DFT (PBEsol) predicts that CaInAuAl [Cmc21] (remark: without LO-TO splitting) has a highest phonon wavenumber at q = 0 (without LO–TO splitting) of 272 cm-1.